DFT results

Formula & Symmetry & System & Functional & Valence band maximum below the vacuum level [eV] \\
\hline
chromyl fluoride (CrO$_2$F$_2$) & P2$_1$/c, #14 & (001)-oriented surface, top layer F, then O, from the bulk band edges & r²SCAN+rVV10 & 9.2 \\